DFT results

r²SCAN predicts that Bi12NbO20 (space group I23) has a DOS-weighted average phonon frequency ω$_{av}$ of 257 cm-1, a T$_{D}$ derived from the average phonon frequency of 492 K, a width of the largest phonon bandgap of 111 cm-1, a zero-point vibrational energy of 47.7 meV/atom and a constant-volume specific heat capacity at 298 K of 0.239 J/(g K). r2SCAN with spin–orbit coupling gives AgCuHgGeSe4 (space group I-4) (remark: The undoped crystal's own electrons and holes change the coefficient by 10 μV/K or more up to 10¹⁹ per cm³ at 300 K, up to 10²⁰ at 600 K and up to 10²⁰ at 900 K, and the second set's often at heavier doping and lower temperature too. Those values, of which some even have their sign reversed, hang on the gap, and on giving electrons and holes the same relaxation time. r2SCAN can close a real gap) an intrinsic thermopower at 300 K with a scattering rate proportional to the density of states of -70 uV/K, an intrinsic thermopower at 600 K with a scattering rate proportional to the density of states of -50 uV/K and an intrinsic thermopower at 900 K with a scattering rate proportional to the density of states of -36 uV/K. r2SCAN+rVV10 predicts that SnSc$_{2}$Te$_{4}$ (space group C2/m) (evaluated at temperature T = 300 K) has an a-axis lattice thermal conductivity of 1.1 W/m-K, a b-axis lattice thermal conductivity of 1.8 W/m-K and a lattice thermal conductivity along the c axis of 1.3 W/m-K. r²SCAN predicts that Ca3Ti2O7 (space group Cmc21) (remark: signs depend on the cell's orientation) has a Pockels tensor component r$_{33}$ (electronic part) of 0.79 pm/V, a Pockels tensor component r$_{23}$ (electronic part) of 0.39 pm/V, a Pockels tensor component r$_{42}$ (electronic part) of 0.39 pm/V, a Pockels tensor component r$_{13}$ (electronic part) of 0.31 pm/V and a Pockels tensor component r$_{51}$ (electronic part) of 0.30 pm/V.